DFT results

Crystal	Symmetry	Theory	Result
HfGeBr4Cl2	#1	r2SCAN with the gap of HSE06, with independent particles	film extinction coefficient at 193 nm 1.17; index of refraction of the film at 193 nm 2.11
W2Mn3Os	#194	r2SCAN, with independent particles	film extinction coefficient at 193 nm 2.71; index of refraction of the film at 193 nm 1.30; absorber thickness for OD = 3 at λ = 193 nm 40 nm
Rb2GdYS4	#166	r2SCAN with the gap of HSE06, with independent particles	film extinction coefficient at 193 nm 0.83; index of refraction of the film at 193 nm 2.48
NaPb2IO6	#205	r2SCAN with the gap of HSE06, with independent particles	film extinction coefficient at 193 nm 0.96; index of refraction of the film at 193 nm 2.69
SnTaS2	#194	r2SCAN+rVV10, with independent particles	film extinction coefficient at 193 nm 2.19; index of refraction of the film at 193 nm 1.90; absorber thickness for OD = 3 at λ = 193 nm 48 nm
ordered PtSe0.25S0.75	#121	r2SCAN with the gap of HSE06, with independent particles	film extinction coefficient at 193 nm 1.39; index of refraction of the film at 193 nm 2.23
As2O2S	#14	r2SCAN+rVV10 with the gap of HSE06, with independent particles	film extinction coefficient at 193 nm 1.34; index of refraction of the film at 193 nm 2.16
ThCuSi	#194	r2SCAN, with independent particles	film extinction coefficient at 193 nm 2.50; index of refraction of the film at 193 nm 2.00; absorber thickness for OD = 3 at λ = 193 nm 42 nm
Gd4MgRu	#216	r2SCAN, with independent particles	film extinction coefficient at 193 nm 1.67; index of refraction of the film at 193 nm 1.07
InN	#216	r2SCAN, with independent particles	film extinction coefficient at 193 nm 1.28; index of refraction of the film at 193 nm 2.06
Pb2AlTaO6	#225	r2SCAN with the gap of HSE06, with independent particles	film extinction coefficient at 193 nm 1.94; index of refraction of the film at 193 nm 2.67
Cu2VTe2	P-3m1	r2SCAN with the gap of HSE06, with independent particles	film extinction coefficient at 193 nm 1.75; index of refraction of the film at 193 nm 2.52
TcOs2Al3Ge2	#123	r2SCAN, with independent particles	film extinction coefficient at 193 nm 2.76; index of refraction of the film at 193 nm 2.40; absorber thickness for OD = 3 at λ = 193 nm 37 nm
NiAs-type IrSn	#194	r2SCAN, with independent particles	film extinction coefficient at 193 nm 2.48; index of refraction of the film at 193 nm 1.65; absorber thickness for OD = 3 at λ = 193 nm 43 nm
Hg3TaW2S6	#26	r2SCAN+rVV10, with independent particles	film extinction coefficient at 193 nm 2.06; index of refraction of the film at 193 nm 2.12; absorber thickness for OD = 3 at λ = 193 nm 51 nm
Ca7Pd3O12	C2	r2SCAN with the gap of HSE06, with independent particles	film extinction coefficient at 193 nm 1.12; index of refraction of the film at 193 nm 2.29